Relaxed structures from a DFT study of interstitial H near the interface of SiO2 on the polar faces of 4H-SiC (model 3)

They can include metastable forms and reference structures, such as a clean host or a free molecule. Learned potentials proposed many of the starting structures, and made any amorphous part.

A periodic cell (C182H17O124Si238, charge -1), relaxed in HSE06:
561
Lattice="10.6704 11.089 0 -11.524 11.089 0 -0.2774 0.1456 26.3739" pbc="T T T"
C 4.108 4.49 0.618
C 3.27 7.477 0.591
C 3.686 15.585 0.602
C 2.838 18.578 0.588
C -0.974 3.011 0.742
C 5.503 9.638 0.689
C -5.599 9.652 0.684
C -3.498 11.881 0.674
C 7.599 11.874 0.686
C -6.503 12.616 0.715
C 4.596 12.613 0.706
C -1.401 14.104 0.737
C -4.4 14.853 0.692
C 6.704 14.853 0.677
C 0.031 0.054 0.762
C 1.95 2.183 0.763
C 1.146 5.219 0.757
C -1.807 5.967 0.801
C -4.791 6.713 0.762
C 6.304 6.706 0.775
C 0.328 8.171 0.799
C -2.592 8.976 0.823
C 8.508 8.977 0.82
C -8.693 10.414 0.843
C 2.405 10.41 0.833
C -0.396 11.143 0.751
C 1.523 13.271 0.751
C 0.72 16.31 0.751
C -2.235 17.059 0.796
C -0.099 19.263 0.801
Si 3.28 13.841 1.239
Si -2.255 4.242 1.329
Si 2.858 5.737 1.277
Si -6.094 7.945 1.3
Si 5.004 7.936 1.313
Si -6.918 10.888 1.295
Si 4.181 10.882 1.286
Si -1.759 12.355 1.282
Si 9.338 12.352 1.289
Si -4.794 13.116 1.321
Si 6.304 13.116 1.316
Si -7.818 13.839 1.254
Si 0.294 14.588 1.345
Si -2.683 15.333 1.329
Si -5.687 16.069 1.317
Si 5.414 16.071 1.302
Si 2.432 16.832 1.266
Si 0.719 3.497 1.352
Si -0.112 6.456 1.378
Si -3.075 7.204 1.357
Si 2.025 8.657 1.376
Si -0.874 9.446 1.414
Si -3.928 10.184 1.368
Si 7.17 10.179 1.377
Si -0.538 17.546 1.375
Si -3.503 18.293 1.357
Si 1.596 19.749 1.381
Si -1.301 20.534 1.418
Si -9.906 11.634 1.635
Si 1.193 11.633 1.624
C 0.742 3.498 3.24
C -2.248 4.236 3.22
C 2.88 5.73 3.185
C -3.086 7.216 3.236
C -6.093 7.943 3.196
C 5.003 7.94 3.206
C -3.935 10.164 3.24
C 7.162 10.16 3.246
C -6.934 10.889 3.205
C 4.164 10.887 3.199
C -1.798 12.366 3.202
C 9.298 12.364 3.208
C -4.801 13.111 3.206
C 6.296 13.111 3.202
C -7.807 13.85 3.176
C 3.291 13.851 3.164
C 0.316 14.588 3.233
C -2.674 15.327 3.22
C -5.672 16.068 3.204
C 5.427 16.069 3.191
C 2.454 16.821 3.176
C -3.512 18.305 3.239
C -0.102 6.46 3.258
C 2.037 8.666 3.262
C -0.923 9.427 3.288
C -0.529 17.549 3.256
C 1.608 19.756 3.265
C -1.352 20.515 3.291
C -9.915 11.632 3.422
C 1.184 11.632 3.413
Si 2.454 4.002 3.837
Si -3.526 5.475 3.839
Si 4.578 6.215 3.84
Si -4.379 8.434 3.848
Si 5.869 11.386 3.85
Si -3.088 13.599 3.841
Si 8.008 13.598 3.841
Si -6.092 14.344 3.827
Si 5.005 14.346 3.819
Si 2.028 15.092 3.829
Si -3.953 16.564 3.844
Si 4.152 17.306 3.829
Si 0.306 1.794 3.915
Si -0.537 4.737 3.866
Si 1.607 6.945 3.876
Si -1.375 7.698 3.883
Si 6.718 8.431 3.856
Si -7.359 9.169 3.864
Si 3.738 9.169 3.866
Si 0.765 9.886 3.948
Si -2.221 10.654 3.875
Si 8.875 10.652 3.88
Si -5.227 11.387 3.852
Si -8.184 12.137 3.894
Si 2.914 12.138 3.887
Si -0.119 12.883 3.909
Si -0.963 15.826 3.865
Si 1.18 18.033 3.873
Si -1.802 18.785 3.886
Si 0.336 20.975 3.952
C 2.46 4.002 5.736
C -3.521 5.477 5.731
C 4.585 6.218 5.733
C -4.377 8.43 5.737
C 6.719 8.428 5.746
C -5.225 11.384 5.741
C 5.872 11.383 5.74
C -3.088 13.602 5.736
C 8.008 13.601 5.736
C -6.084 14.346 5.723
C 5.014 14.346 5.715
C 2.035 15.091 5.729
C -3.948 16.565 5.736
C 4.158 17.307 5.723
C 0.318 1.789 5.79
C -0.527 4.741 5.756
C 1.61 6.953 5.766
C -1.378 7.698 5.769
C -7.36 9.175 5.754
C 3.738 9.174 5.758
C 0.761 9.902 5.819
C -2.229 10.65 5.763
C 8.866 10.647 5.769
C -8.197 12.135 5.776
C 2.901 12.135 5.769
C -0.107 12.878 5.785
C -0.953 15.829 5.755
C 1.182 18.041 5.761
C -1.806 18.784 5.773
C 0.331 20.991 5.82
Si 6.295 13.112 6.349
Si 5.438 16.074 6.345
Si 0.756 3.515 6.389
Si -2.235 4.244 6.357
Si 2.886 5.722 6.38
Si -0.096 6.467 6.39
Si -3.09 7.202 6.365
Si -6.083 7.938 6.366
Si 5.012 7.938 6.377
Si 2.041 8.672 6.415
Si -0.954 9.418 6.414
Si 7.153 10.148 6.375
Si -3.94 10.15 6.37
Si -6.927 10.894 6.385
Si 4.17 10.895 6.386
Si -9.915 11.642 6.409
Si 1.184 11.644 6.408
Si -1.81 12.375 6.386
Si 9.284 12.374 6.387
Si -4.801 13.112 6.352
Si -7.784 13.864 6.373
Si 3.314 13.864 6.369
Si 0.332 14.604 6.387
Si -2.66 15.333 6.36
Si -5.659 16.073 6.353
Si 2.46 16.811 6.374
Si -0.522 17.554 6.392
Si -3.517 18.289 6.372
Si 1.612 19.759 6.41
Si -1.382 20.503 6.418
C -2.223 4.249 8.233
C -3.08 7.205 8.244
C -6.083 7.937 8.247
C -4.801 13.11 8.23
C 6.295 13.108 8.227
C -7.79 13.863 8.25
C 3.308 13.862 8.244
C -2.649 15.338 8.236
C -5.66 16.075 8.236
C 5.439 16.076 8.225
C 0.763 3.515 8.274
C 2.884 5.726 8.266
C -0.087 6.478 8.277
C 5.01 7.936 8.262
C 2.037 8.678 8.302
C -0.949 9.423 8.301
C -3.936 10.143 8.252
C 7.155 10.14 8.259
C -6.935 10.893 8.262
C 4.162 10.892 8.264
C -9.919 11.644 8.299
C 1.181 11.646 8.298
C -1.803 12.372 8.256
C 9.29 12.369 8.258
C 0.339 14.603 8.27
C 2.458 16.817 8.259
C -0.515 17.564 8.278
C -3.509 18.292 8.252
C 1.607 19.766 8.291
C -1.378 20.508 8.305
Si -3.94 3.754 8.829
Si -4.363 14.844 8.836
Si 2.042 2.283 8.921
Si -0.95 3.003 8.873
Si 4.155 4.49 8.889
Si 1.182 5.241 8.913
Si -1.796 5.981 8.876
Si -4.787 6.714 8.858
Si 6.31 6.714 8.869
Si 3.308 7.44 8.925
Si 0.331 8.2 8.948
Si -2.651 8.918 8.917
Si -5.649 9.66 8.877
Si 5.442 9.661 8.892
Si -8.64 10.4 8.919
Si 2.459 10.407 8.925
Si 10.563 11.146 8.934
Si -0.53 11.151 8.935
Si -3.51 11.875 8.859
Si 7.582 11.871 8.862
Si -6.519 12.626 8.87
Si 4.578 12.626 8.871
Si 1.617 13.375 8.926
Si -1.37 14.096 8.879
Si 3.729 15.579 8.882
Si 0.756 16.327 8.917
Si -2.221 17.068 8.884
Si 2.883 18.535 8.911
Si -3.08 20.004 8.924
Si -0.094 19.282 8.952
C -0.946 2.992 10.748
C -3.931 3.756 10.687
C -4.774 6.72 10.729
C -3.513 11.866 10.724
C 7.579 11.858 10.729
C -6.529 12.625 10.749
C 4.571 12.625 10.746
C -4.355 14.848 10.695
C -5.205 17.807 10.742
C -0.114 0.064 10.839
C 4.147 4.49 10.778
C 1.178 5.244 10.809
C -1.775 5.986 10.756
C 3.299 7.435 10.83
C -7.79 7.452 10.801
C -2.638 8.909 10.825
C -5.648 9.658 10.755
C 5.438 9.656 10.776
C -8.644 10.404 10.811
C 2.454 10.413 10.819
C -0.537 11.16 10.841
C -9.477 13.379 10.825
C 1.625 13.381 10.825
C -1.364 14.088 10.751
C 3.724 15.583 10.76
C 0.755 16.33 10.808
C -2.202 17.074 10.763
C -3.069 19.994 10.833
C 0.337 8.215 10.864
C -0.087 19.295 10.87
Si -2.215 4.249 11.3
Si -5.223 4.99 11.289
Si -4.797 13.114 11.271
Si 6.295 13.112 11.274
Si -2.63 15.339 11.315
Si -5.645 16.077 11.3
Si 0.74 3.518 11.407
Si -3.072 7.162 11.424
Si -6.069 7.928 11.372
Si 5.024 7.922 11.39
Si -3.937 10.148 11.372
Si 7.153 10.141 11.386
Si -6.926 10.89 11.382
Si 4.167 10.906 11.409
Si -9.918 11.648 11.436
Si -1.848 12.395 11.429
Si 9.24 12.382 11.425
Si 0.325 14.604 11.44
Si 2.458 16.815 11.45
Si -3.497 18.247 11.435
Si 2.874 5.705 11.472
Si -0.085 6.483 11.458
Si -9.043 8.69 11.503
Si 2.052 8.703 11.492
Si -0.947 9.448 11.515
Si 1.18 11.663 11.456
Si -7.76 13.869 11.466
Si 3.341 13.875 11.473
Si -0.507 17.558 11.473
Si -1.372 20.523 11.516
C -2.184 4.263 13.118
C -5.233 4.999 13.098
C -4.806 13.093 13.076
C 6.296 13.091 13.08
C -2.597 15.352 13.135
C -5.662 16.082 13.112
C -6.051 7.902 13.238
C -3.95 10.129 13.24
C 0.711 3.526 13.285
C -3.064 7.115 13.343
C 5.028 7.888 13.261
C 7.139 10.116 13.258
C -6.911 10.883 13.26
C 4.178 10.907 13.301
C -9.918 11.681 13.316
C 1.177 11.695 13.338
C -1.901 12.413 13.342
C 9.186 12.395 13.347
C 0.314 14.608 13.312
C 2.469 16.825 13.335
C 2.868 5.681 13.428
C -0.059 6.497 13.374
C 2.085 8.728 13.42
C -7.725 13.874 13.442
C 3.387 13.89 13.411
C -0.486 17.565 13.384
C -3.494 18.199 13.355
C -9.015 8.713 13.453
C -0.944 9.476 13.476
C -1.367 20.548 13.47
Si -5.206 11.428 13.745
Si 0.24 1.801 13.832
Si -2.817 2.665 13.845
Si -6.464 6.16 13.825
Si -4.345 8.371 13.813
Si 6.744 8.355 13.833
Si 5.896 11.435 13.772
Si -3.233 13.753 13.837
Si -0.583 4.77 13.878
Si -3.562 5.272 13.858
Si 4.638 6.143 13.855
Si -8.163 12.114 13.907
Si 2.916 12.17 13.949
Si -0.171 12.915 13.897
Si -5.869 14.395 13.874
Si 5.213 14.401 13.86
Si -0.967 15.827 13.922
Si -3.975 16.355 13.867
Si 2.392 3.918 14.029
Si 1.654 7.005 14.023
Si -1.383 7.696 14
Si -7.234 9.156 13.958
Si 3.857 9.175 13.961
Si -2.323 10.694 13.984
Si 8.781 10.662 13.987
Si 1.229 18.046 14.048
Si -1.8 18.763 14.01
Si -10.289 9.991 14.064
Si 0.815 10.005 14.062
Si 2.026 15.1 14.076
C -3.936 3.741 15.077
C -4.359 14.82 15.086
O 0.092 1.881 15.444
O -6.224 6.003 15.436
O -4.348 8.296 15.435
O -5.126 11.646 15.36
O 6.039 11.656 15.387
O -0.884 4.844 15.51
O 4.857 5.927 15.466
H -1.404 7.657 15.482
O 6.71 8.247 15.456
O -8.108 11.929 15.529
O -0.427 12.879 15.488
O -1.273 15.855 15.544
H -1.832 18.74 15.49
O -6.847 9.12 15.585
O 4.235 9.138 15.59
O -2.678 10.741 15.616
O 8.466 10.67 15.621
O 2.91 12.025 15.58
O 1.875 15.166 15.617
O 2.054 3.642 15.661
O 1.774 7.199 15.66
O 1.032 10.217 15.705
O -10.1 10.258 15.707
O 1.251 18.155 15.7
H -3.944 3.737 16.161
H -4.35 14.814 16.17
Si -4.04 11.129 16.43
Si 7.122 11.092 16.442
Si 1.017 2.658 16.506
Si -5.513 8.731 16.469
Si 5.557 8.737 16.479
Si -9.135 11.259 16.581
Si 1.929 11.27 16.613
Si -6.332 6.043 17.035
Si -0.579 4.897 17.094
Si 4.711 6.038 17.06
Si -0.457 12.81 17.09
Si -0.985 15.783 17.13
Si 1.868 6.767 17.214
Si 1.42 17.616 17.224
O 6.309 9.94 17.262
O -4.803 9.958 17.261
O -9.818 12.546 17.323
O -3.752 12.338 17.447
O 0.014 3.446 17.5
O 0.59 5.89 17.494
O 3.176 5.88 17.475
O -5.767 7.509 17.482
O 5.223 7.52 17.49
O 1.031 12.306 17.479
O 7.514 12.261 17.466
H -1.365 11.803 17.605
O -0.932 14.254 17.646
O 0.343 16.515 17.612
O 2.857 17.027 17.578
O 5.152 15.926 17.728
O -8.385 10.529 17.797
O 2.792 10.562 17.784
O -6.038 15.932 17.803
O -1.761 5.507 18.027
O -2.119 16.63 17.962
O 1.245 18.793 18.349
O 1.841 7.86 18.404
Si 7.199 12.738 18.951
Si -3.994 12.754 18.964
O 6.632 14.245 18.99
O -4.521 14.275 19.075
Si 5.324 15.184 19.146
Si -5.847 15.188 19.222
Si -1.456 6.29 19.441
O -0.567 7.663 19.424
Si -8.526 10.493 19.405
Si 2.606 10.552 19.39
Si -1.927 17.333 19.414
O -1.075 18.721 19.479
O -7.098 14.242 19.628
O 4.069 14.269 19.599
Si 0.933 8.237 19.703
O -5.066 11.771 19.689
O 6.131 11.755 19.683
Si 0.453 19.241 19.681
O -9.936 9.762 19.784
O 1.18 9.847 19.799
O -2.594 12.625 19.769
O 8.588 12.687 19.785
O -7.269 9.581 19.89
O 3.837 9.625 19.919
O -3.411 17.708 19.917
O -2.899 6.707 20.016
O 2.659 12.039 20.045
O -8.477 11.983 20.072
O -5.087 5.219 20.276
O -0.669 5.194 20.358
O -1.185 16.244 20.379
O -5.625 16.318 20.354
O -5.211 7.863 20.527
O 5.884 7.884 20.502
Si 3.441 13.285 20.728
Si -4.315 6.543 20.766
Si -7.715 13.244 20.758
Si -4.775 17.634 20.754
Si -6.331 8.918 21.026
Si 4.782 8.944 21.032
O 0.929 18.686 21.147
O 1.385 7.649 21.158
Si -5.289 11.684 21.301
Si 5.862 11.695 21.289
Si -2.499 12.712 21.372
Si 8.629 12.792 21.388
O 4.616 12.647 21.647
O -5.551 10.154 21.745
O 5.583 10.168 21.749
O -6.536 12.629 21.686
O -8.638 14.125 21.745
O 2.517 14.151 21.728
O -1.69 3.208 21.811
Si -0.745 4.51 21.815
O -2.068 14.187 21.802
Si -1.183 15.528 21.818
O -7.297 8.128 22.038
O 3.832 8.123 22.041
O -1.445 11.658 21.983
O 9.703 11.781 22.032
O -3.956 12.306 21.978
O 7.183 12.331 21.978
O 2.783 5.694 22.086
O 2.368 16.79 22.101
O -3.998 6.328 22.346
Si 2.483 7.277 22.288
O -4.387 17.474 22.321
Si 2.03 18.363 22.285
O 0.683 4.147 22.446
O 0.276 15.219 22.412
Si 2.284 4.25 22.618
Si 1.875 15.338 22.606
O -1.45 5.582 22.776
O -1.917 16.512 22.847
O -2.3 9.558 23.282
O 8.733 9.674 23.282
Si -2.861 5.955 23.418
Si -1.6 11.01 23.445
Si -3.285 17.083 23.422
Si 9.494 11.091 23.468
O 1.586 18.698 23.849
O 2.041 7.585 23.855
O -11.232 11.046 24.137
O -0.132 11.051 24.116
O 2.693 4.182 24.2
O 2.288 15.267 24.191
O -2.807 18.383 24.237
O -2.524 7.222 24.34
Si -3.044 8.715 24.443
Si -3.443 19.826 24.427
O -3.297 4.823 24.457
O -4.651 8.685 24.521
O -2.532 11.845 24.452
O 8.597 11.953 24.491
O -3.88 16.106 24.535
O 6.48 8.584 24.558
O -6.285 15.127 24.645
O 4.858 15.259 24.611
O -7.146 9.122 24.695
O 3.987 9.075 24.696
O 5.985 11.058 24.68
O -5.194 11.163 24.697
O 6.628 13.477 24.689
O -4.285 13.565 24.671
O 4.085 6.369 24.771
O 3.63 17.501 24.764
Si -7.94 7.741 25.046
Si 3.901 4.79 25.12
Si 3.184 7.703 25.054
Si 3.48 15.917 25.103
Si 5.405 9.64 25.213
Si -5.732 9.71 25.202
Si -3.942 12.095 25.195
Si 7.154 12.068 25.211
Si -4.785 14.974 25.216
Si 6.323 14.95 25.197
Si -10.707 11.489 25.586
Si 0.389 11.488 25.571
O 1.361 1.968 25.737
O 0.93 13.057 25.726
O -2.539 9.384 25.813
O 8.56 9.405 25.81
O -9.36 10.557 25.81
O 1.737 10.556 25.799
H -1.214 3.178 26.019
H 0.816 5.355 26.033
H -5.049 6.863 26.042
H -6.777 12.746 25.992
H 4.329 12.741 25.982
H -1.645 14.274 26.014
H 0.385 16.448 26.027
H -2.055 6.13 26.086
H 6.048 6.849 26.056
H 0.048 8.328 26.077
H -2.482 17.225 26.081
H -0.379 19.421 26.078
